1. Br adsorbed on clean Al(110), coverage 6.7 nm⁻², reaction HBr(g) → Br(surface) + 1/2 H2(g), periodic surface cell, 0.90 nm² in area: r²SCAN+rVV10 (remark: this method missed its lab check) mean energy change of the reaction on going from zero to this coverage -1.63 eV
2. initially bare amorphous HfO2 slab with 0.8 O/nm² removed and 2 Cl added in place of each, reaction O(surface) + 2 HCl(g) → 2 Cl(surface) + H2O(g), periodic surface cell, 1.20 nm² in area: HSE06//r²SCAN+rVV10 (remark: not checked against measurements; one patch of a glass that a learned potential made) mean energy change of the reaction on going from zero to this coverage -2.55 eV
3. Si(111), with one Cl on each top Si atom, after adsorbing 1.7 Cl per nm², reaction 1/2 Cl2(g) → Cl(surface), 1.15 nm² cell: HSE06//r²SCAN+rVV10 (remark: r2SCAN+rVV10 missed its lab check on metals; a rebuilt layer, which a real surface needn't reach) mean energy change of the reaction on going from zero to this coverage -0.16 eV